rutile TiO2 with 1 Ca for Ti and 2 F for O in 16 formula units, lowest arrangement found, stress-free, space group P1, the ideal rutile cell's axes a ≤ b / PBEsol on r2SCAN+rVV10 geometries (remark: not checked against measurements; the rutile cell can't hold a distortion that may lower it) / mean Born effective charge of O along a -2.93 e / mean Born effective charge of O along b -2.90 e / mean Born effective charge of O along c -3.50 e / mean Born effective charge of F along a -1.63 e / mean Born effective charge of F along b -1.59 e / mean Born effective charge of F along c -1.93 e
anatase TiO2:Sr (1 Sr replacing Ti, 1 O vacancy, 12-formula-unit cell), lowest-energy configuration found, zero stress, space group P1, axes of the ideal anatase cell with a ≤ b / PBEsol on r2SCAN+rVV10 geometries (remark: not checked against measurements; the anatase cell is partly reconstructed) / mean Born effective charge of O along a -2.84 e / mean Born effective charge of O along b -3.04 e / mean Born effective charge of O along c -2.67 e
rutile TiO2 with 2 Al for Ti and 1 O vacancy in 16 formula units, lowest arrangement found, (001) film clamped to the lattice of RuO2, space group Fmm2, the ideal rutile cell's axes a ≤ b / PBEsol on r2SCAN+rVV10 geometries (remark: not checked against measurements; the rutile cell can't hold a distortion that may lower it) / mean Born effective charge of O along a -2.82 e / mean Born effective charge of O along b -2.82 e / mean Born effective charge of O along c -3.41 e
perovskite SrTiO3 with 1 Sc for Ti and 1 Nb for Ti in 4 formula units, lowest arrangement found, stress-free, space group P1, pseudocubic axes a ≤ b ≤ c / PBEsol on r2SCAN+rVV10 geometries (remark: not checked against measurements) / mean Born effective charge of O along a -2.96 e / mean Born effective charge of O along b -2.96 e / mean Born effective charge of O along c -3.05 e
SrTiO3 (perovskite, 4 f.u.) with 1 Bi-for-Sr and 1 Na-for-Sr substitutions, lowest in energy of the configurations tested, no applied stress, space group Pm, referred to pseudocubic axes a ≤ b ≤ c / PBEsol on r2SCAN+rVV10 geometries (remark: not checked against measurements) / mean Born effective charge of O along a -3.03 e / mean Born effective charge of O along b -3.06 e / mean Born effective charge of O along c -2.77 e
8-formula-unit anatase TiO2 supercell with 1 Zr substituted for Ti, (101) film at +2% biaxial strain, space group P1, the ideal anatase cell's axes / PBEsol on r2SCAN+rVV10 geometries (remark: not checked against measurements) / mean Born effective charge of O along a -3.28 e / mean Born effective charge of O along b -3.05 e / mean Born effective charge of O along c -2.78 e
rutile-type TiO2 with 1 substitutional B on the Ti sublattice and 1 interstitial H per 8-formula-unit cell, most stable ordering identified (P1), optimized at zero stress, undistorted rutile axes labeled so that a ≤ b / PBEsol on r2SCAN+rVV10 geometries (remark: not checked against measurements) / mean Born effective charge of O along a -2.75 e / mean Born effective charge of O along b -2.62 e / mean Born effective charge of O along c -3.30 e / mean Born effective charge of H along a 0.99 e / mean Born effective charge of H along b 0.46 e / mean Born effective charge of H along c 0.75 e
a (100) superlattice of rutile TiO2 and SnO2, 1 and 1 cation planes in turn, stress-free, space group Cmm2, the ideal rutile cell's axes / PBEsol on r2SCAN+rVV10 geometries (remark: not checked against measurements) / mean Born effective charge of O along a -2.50 e / mean Born effective charge of O along b -2.50 e / mean Born effective charge of O along c -2.86 e
8-formula-unit anatase TiO2 supercell with 3 Si substituted for Ti, single SQS, zero stress, space group P2, ideal anatase axes with a ≤ b / PBEsol on r2SCAN+rVV10 geometries (remark: not checked against measurements) / mean Born effective charge of O along a -2.64 e / mean Born effective charge of O along b -2.64 e / mean Born effective charge of O along c -2.48 e
16-formula-unit anatase TiO2 supercell with 1 Sn substituted for Ti, P-4m2, stress-free, parent anatase axes with a ≤ b / PBEsol on r2SCAN+rVV10 geometries (remark: not checked against measurements) / mean Born effective charge of O along a -3.16 e / mean Born effective charge of O along b -3.16 e / mean Born effective charge of O along c -2.79 e
TiO2 in the rutile structure with Al on 2 of the Ti sites and 1 O site left vacant in 8 formula units, lowest-energy arrangement considered, (101) film with in-plane lattice parameters fixed to those of SnO2, SG P1, axes as in ideal rutile / PBEsol on r2SCAN+rVV10 geometries (remark: not checked against measurements) / mean Born effective charge of O along a -2.29 e / mean Born effective charge of O along b -2.34 e / mean Born effective charge of O along c -2.97 e
perovskite compound SrTiO3, (001) film clamped to the lattice of SrRuO3, space group Cc, pseudocubic axes a ≤ b / PBEsol on r2SCAN+rVV10 geometries (remark: not checked against measurements; its symmetry isn't settled) / mean Born effective charge of O along a -3.18 e / mean Born effective charge of O along b -3.18 e / mean Born effective charge of O along c -3.25 e
(100) TiO2/ZrO2 SL (anatase), 2 and 1 cation planes in turn, stress-free, space group C2/m, the ideal anatase cell's axes / PBEsol on r2SCAN+rVV10 geometries (remark: not checked against measurements) / mean Born effective charge of O along a -3.11 e / mean Born effective charge of O along b -3.03 e / mean Born effective charge of O along c -2.76 e
perovskite compound LaLuO3, Pnma (No. 62), unstressed, pseudo-cubic axes ordered a ≤ b ≤ c / PBEsol on r2SCAN+rVV10 geometries (remark: not checked against measurements) / mean Born effective charge of O along a -2.53 e / mean Born effective charge of O along b -2.71 e / mean Born effective charge of O along c -2.71 e
SrTiO3-based perovskite alloy with 1 La on the Sr sublattice and 1 Al on the Ti sublattice per 4 formula units, (110) thin film with 0% in-plane biaxial strain, most stable arrangement tested, P1 phase, a ≤ b in pseudocubic notation / PBEsol on r2SCAN+rVV10 geometries (remark: not checked against measurements; for one orientation of the dopants; its symmetry isn't settled) / mean Born effective charge of O along a -2.90 e / mean Born effective charge of O along b -2.97 e / mean Born effective charge of O along c -2.98 e
RP Ca2HfO4, Pbca, epitaxial (001) film, biaxial strain 0%, axes a ≤ b referred to the ideal Ruddlesden-Popper cell / PBEsol on r2SCAN+rVV10 geometries (remark: not checked against measurements) / mean Born effective charge of O along a -2.54 e / mean Born effective charge of O along b -2.54 e / mean Born effective charge of O along c -2.46 e
rutile-type TiO2 with 1 substitutional Al on the Ti sublattice and 1 interstitial H per 8-formula-unit cell, most stable arrangement found, (001)-oriented film, -2% in-plane biaxial strain, P1 symmetry, axes of the ideal rutile cell, a ≤ b / PBEsol on r2SCAN+rVV10 geometries (remark: not checked against measurements) / mean Born effective charge of O along a -2.86 e / mean Born effective charge of O along b -2.92 e / mean Born effective charge of O along c -3.29 e / mean Born effective charge of H along a 0.84 e / mean Born effective charge of H along b 0.63 e / mean Born effective charge of H along c 0.44 e
SrHfO3 (perovskite) with vacancy concentrations of 1/8 V_Sr and 1/8 V_O per formula unit, lowest in energy of the configurations tested, no applied stress, space group Pm, referred to pseudocubic axes a ≤ b ≤ c / PBEsol on r2SCAN+rVV10 geometries (remark: not checked against measurements) / mean Born effective charge of O along a -2.72 e / mean Born effective charge of O along b -2.74 e / mean Born effective charge of O along c -2.56 e
RP Sr2TiO4, film orientation: (001), biaxial strain: -1%, space group: I4/mmm, axes: ideal Ruddlesden-Popper cell with a ≤ b / PBEsol on r2SCAN+rVV10 geometries (remark: not checked against measurements) / mean Born effective charge of O along a -2.98 e / mean Born effective charge of O along b -2.98 e / mean Born effective charge of O along c -2.61 e
rutile-phase TiO2 containing 2 In in place of Ti and 2 Cl in place of O per 8 formula units, lowest arrangement found, stress-free, space group Imma, the ideal rutile cell's axes a ≤ b / PBEsol on r2SCAN+rVV10 geometries (remark: not checked against measurements) / mean Born effective charge of O along a -2.77 e / mean Born effective charge of O along b -2.77 e / mean Born effective charge of O along c -3.12 e / mean Born effective charge of Cl along a -1.31 e / mean Born effective charge of Cl along b -1.31 e / mean Born effective charge of Cl along c -1.59 e
RP Sr3Ti2O7, (001) film clamped to the lattice of SrVO3, space group Ccce, the ideal Ruddlesden-Popper cell's axes a ≤ b / PBEsol on r2SCAN+rVV10 geometries (remark: not checked against measurements) / mean Born effective charge of O along a -3.13 e / mean Born effective charge of O along b -3.13 e / mean Born effective charge of O along c -2.75 e
BaTiO3 (perovskite) with vacancy concentrations of 1/8 V_Ba and 1/8 V_O per formula unit, most stable configuration found, fully relaxed, monoclinic Cm, pseudocubic a ≤ b ≤ c / PBEsol on r2SCAN+rVV10 geometries (remark: not checked against measurements) / mean Born effective charge of O along a -3.07 e / mean Born effective charge of O along b -3.07 e / mean Born effective charge of O along c -2.66 e
CaTiO3-based perovskite alloy with 3 Y on the Ca sublattice and 3 Al on the Ti sublattice per 8 formula units, SG P1, 1 SQS cell, unstressed, pc axes a ≤ b ≤ c / PBEsol on r2SCAN+rVV10 geometries (remark: not checked against measurements) / mean Born effective charge of O along a -2.71 e / mean Born effective charge of O along b -2.74 e / mean Born effective charge of O along c -2.69 e
rutile TiO2 with 1 Hf for Ti in 8 formula units, (110) film at -2% biaxial strain, space group C2/m, the ideal rutile cell's axes a ≤ b / PBEsol on r2SCAN+rVV10 geometries (remark: not checked against measurements; for one orientation of the dopants) / mean Born effective charge of O along a -3.02 e / mean Born effective charge of O along b -3.02 e / mean Born effective charge of O along c -3.66 e
perovskite KNbO3, (001) film at 0% biaxial strain, space group R3m, pseudocubic axes a ≤ b / PBEsol on r2SCAN+rVV10 geometries (remark: not checked against measurements) / mean Born effective charge of O along a -3.05 e / mean Born effective charge of O along b -3.05 e / mean Born effective charge of O along c -3.04 e
a (111) superlattice of rock-salt MgO and BeO, 5 and 1 cation planes in turn, stress-free, space group C2/m, pseudocubic axes a ≤ b ≤ c / PBEsol on r2SCAN+rVV10 geometries (remark: not checked against measurements) / mean Born effective charge of O along a -1.95 e / mean Born effective charge of O along b -1.95 e / mean Born effective charge of O along c -1.91 e
anatase polymorph of TiO2 with substitution of 1 Ti by Y and 1 O by Cl in every 16 formula units, minimum-energy configuration among those sampled, fully optimized, Pm symmetry, axes as in undistorted anatase, ordered a ≤ b / PBEsol on r2SCAN+rVV10 geometries (remark: not checked against measurements) / mean Born effective charge of O along a -3.11 e / mean Born effective charge of O along b -3.01 e / mean Born effective charge of O along c -2.81 e / mean Born effective charge of Cl along a -0.43 e / mean Born effective charge of Cl along b -2.07 e / mean Born effective charge of Cl along c -0.89 e
perovskite compound GdScO3, (001) film at +3% biaxial strain, space group Cc, pseudocubic axes a ≤ b / PBEsol on r2SCAN+rVV10 geometries (remark: not checked against measurements) / mean Born effective charge of O along a -2.61 e / mean Born effective charge of O along b -2.61 e / mean Born effective charge of O along c -2.63 e
(La, Sc) co-doped Ruddlesden-Popper Sr3Ti2O7 (2 La on Sr sites and 2 Sc on Ti sites per 2 formula units), lowest arrangement found, stress-free, space group P-1, the ideal Ruddlesden-Popper cell's axes a ≤ b / PBEsol on r2SCAN+rVV10 geometries (remark: not checked against measurements) / mean Born effective charge of O along a -2.79 e / mean Born effective charge of O along b -2.80 e / mean Born effective charge of O along c -2.77 e
scandium- and antimony-doped TiO2 anatase (4 Sc and 4 Sb in place of titanium in 8 formula units), lowest-energy configuration in the search, zero-stress geometry, symmetry I-4m2, a ≤ b along the parent anatase axes / PBEsol on r2SCAN+rVV10 geometries (remark: not checked against measurements) / mean Born effective charge of O along a -2.22 e / mean Born effective charge of O along b -2.22 e / mean Born effective charge of O along c -2.03 e
rutile (110) TiO2/SnO2 SL, cation planes per layer: 1 and 3 alternating, stress: 0, space group: Pm, axes: ideal rutile cell, a ≤ b / PBEsol on r2SCAN+rVV10 geometries (remark: not checked against measurements) / mean Born effective charge of O along a -2.21 e / mean Born effective charge of O along b -2.21 e / mean Born effective charge of O along c -2.53 e
rutile-type TiO2 with 2 substitutional Sc on the Ti sublattice and 2 interstitial H per 8-formula-unit cell, most stable ordering identified (P1), optimized at zero stress, undistorted rutile axes labeled so that a ≤ b / PBEsol on r2SCAN+rVV10 geometries (remark: not checked against measurements) / mean Born effective charge of O along a -2.64 e / mean Born effective charge of O along b -2.65 e / mean Born effective charge of O along c -3.06 e / mean Born effective charge of H along a 0.92 e / mean Born effective charge of H along b 0.55 e / mean Born effective charge of H along c 0.36 e